Computed values

formula & space group & functional & ρ × λ (worst axis) [×10⁻¹⁶ Ω m²] \\
\hline
NiRuP6 & C2/m & r2SCAN & 295 \\